Tl(0001) contact to single-layer ZrSe3 | r2SCAN+rVV10 with HSE06 band edges (remark: the sheet didn't stay whole; this method failed a lab check: a barrier's change between two contacts, against spectra) | electron Schottky barrier: 0.442 eV | hole Schottky barrier: 0.782 eV
Pb(111) contact to single-layer HfSe2 | r2SCAN+rVV10 with HSE06 band edges (remark: this method failed a lab check: a barrier's change between two contacts, against spectra) | electron Schottky barrier: 0.20 eV | hole Schottky barrier: 0.936 eV
As_Si at the Pt2Si(001)/Si(001) interface, at a coverage of 1.69 × 10¹⁴ atoms cm⁻² | HSE06 (remark: the Fermi level reaches a band edge; an idealized interface; the same calculation in r2SCAN failed its lab check) | n-type Schottky barrier Φ_Bn: 0.00 eV | hole barrier height: 1.15 eV
Nb(110) on ZrO2-ended BaZrO3(001) (cubic perovskite structure) | r2SCAN+rVV10 with HSE06 band edges | electron Schottky barrier: 0.88 eV
Ti2In5 on O-terminated diamond(001) | r2SCAN with HSE06 band edges (remark: this method failed its lab check) | electron Schottky barrier: 3.24 eV | hole Schottky barrier: 2.06 eV
Y3Ge5 deposited on InGaP2(110) | r2SCAN with HSE06 band edges (remark: this method failed a lab check: a barrier's change between two contacts on one III–V crystal; this method failed a lab check: a barrier's change between two nitrides or other such compounds on Si or Ge) | electron Schottky barrier: 0.53 eV | hole Schottky barrier: 1.20 eV
Ti2Pd3 deposited on Ga2AsSb(110) | r2SCAN with HSE06 band edges (remark: this method failed its lab check) | electron Schottky barrier: 0.11 eV | hole Schottky barrier: 0.30 eV
ScAl3 on 6H-SiC(0001) | r2SCAN with HSE06 band edges (remark: this method failed its lab check) | electron Schottky barrier: 0.54 eV | hole Schottky barrier: 2.37 eV
HfSi(001)/NbO2(101) interface | r2SCAN+rVV10 with HSE06 band edges (remark: this method failed a lab check: a barrier's change between two metals on one substrate) | electron Schottky barrier: 0.30 eV | hole Schottky barrier: 1.22 eV
YF3(010) (β-YF3 type) with a Pd(001) overlayer | r2SCAN+rVV10 with HSE06 band edges | electron Schottky barrier: 4.20 eV
YTe deposited on InGaAs2(001) | r2SCAN with HSE06 band edges (remark: this method failed its lab check) | electron Schottky barrier: -0.44 eV | hole Schottky barrier: 0.96 eV
P63/mcm Zr5Al3C(10-11) on P3121 Se(10-10) | r2SCAN+rVV10 with HSE06 band edges (remark: this method failed a lab check: a barrier's change between two metals on one substrate) | electron Schottky barrier: 1.20 eV | hole Schottky barrier: 0.38 eV
WIr deposited on diamond(111) | r2SCAN with HSE06 band edges (remark: this method failed its lab check) | electron Schottky barrier: 4.69 eV | hole Schottky barrier: 0.61 eV
YCu2 on AlN(10-10) | r2SCAN with HSE06 band edges (remark: this method failed its lab check) | electron Schottky barrier: 2.87 eV | hole Schottky barrier: 2.73 eV
4H-SiC covered by Zr0.7Ta0.3O2.15 | r2SCAN with hybrid band edges (remark: a learned potential made the glass; this method failed a lab check: barrier for electrons) | electron tunneling barrier: 0.472 eV
LaOs2 deposited on 4H-SiC(000-1) | r2SCAN with HSE06 band edges (remark: this method failed its lab check) | electron Schottky barrier: 1.33 eV | hole Schottky barrier: 1.80 eV
NbGa3 on BAs(001) | r2SCAN with HSE06 band edges (remark: this method failed its lab check) | electron Schottky barrier: 1.19 eV | hole Schottky barrier: 0.57 eV
VB(111)/KBrO3(11-20) interface | r2SCAN+rVV10 with HSE06 band edges (remark: this method failed a lab check: a barrier's change between two metals on one substrate) | electron Schottky barrier: 1.70 eV | hole Schottky barrier: 3.08 eV
ZrO2(001) (baddeleyite structure) with an Ag(111) overlayer | r2SCAN+rVV10 with HSE06 band edges | electron Schottky barrier: 1.13 eV
Nb deposited on c-BN(001) | r2SCAN with HSE06 band edges (remark: this method failed its lab check) | electron Schottky barrier: 2.90 eV | hole Schottky barrier: 2.88 eV
Cmcm ZrGe2(010) on P63mc GaN(11-20) | r2SCAN+rVV10 with HSE06 band edges (remark: this method failed a lab check: a barrier's change between two metals on one substrate) | electron Schottky barrier: 0.51 eV | hole Schottky barrier: 2.69 eV
Pnma Ru4Si3(001) on Fm-3m CeO2(110) | r2SCAN+rVV10 with HSE06 band edges (remark: this method failed a lab check: a barrier's change between two metals on one substrate) | electron Schottky barrier: 0.75 eV | hole Schottky barrier: 2.73 eV
Mo(111) contact to single-layer MoSi2N4 | r2SCAN+rVV10 with HSE06 band edges (remark: this method failed a lab check: a barrier's change between two contacts, against spectra) | electron Schottky barrier: -0.013 eV | hole Schottky barrier: 2.39 eV
Zr deposited on ZnO(10-10) | r2SCAN with HSE06 band edges (remark: this method failed its lab check) | electron Schottky barrier: -0.09 eV | hole Schottky barrier: 2.59 eV